Simulation summary

At the ωB97M-V with measured sublimation enthalpies and rev-vdW-DF2's formation energy of the solid level, the reaction MoF<sub>6</sub>(g) + 7/2 SiH<sub>2</sub>I<sub>2</sub>(g) → MoSi<sub>2</sub>(s) + 3/2 SiF<sub>4</sub>(g) + 7 HI(g) (remark: this method missed its lab check) shows a reaction enthalpy at 298 K of -5.95 eV.
At the ωB97M-V with measured sublimation enthalpies level, the reaction Rh(hfac)(CO)2(g) + 5/3 O3(g) → Rh(s) + 5/2 CF2O(g) + 2 CO2(g) + 5/2 CO(g) + HF(g) (hfac: hexafluoroacetylacetonate) (remark: this method missed its lab check) shows a reaction enthalpy at 298 K of -13.41 eV.
According to CCSD(T) with measured sublimation enthalpies, the reaction WO2Cl2(g) + 1/2 CH3CH2OH(g) → W(s) + CO2(g) + 2 HCl(g) + 1/2 H2O(g) has a reaction enthalpy at 298 K of 1.39 eV.
According to ωB97M(2) with measured sublimation enthalpies, the reaction Ir(MeCp)(cod)(g) + 9/2 CH3OH(g) → Ir(s) + 7 C2H4(g) + 9/2 HCHO(g) (cod: 1,5-cyclooctadiene) (remark: the same calculation in ωB97M-V missed its lab check) has a reaction enthalpy at 298 K of 7.31 eV.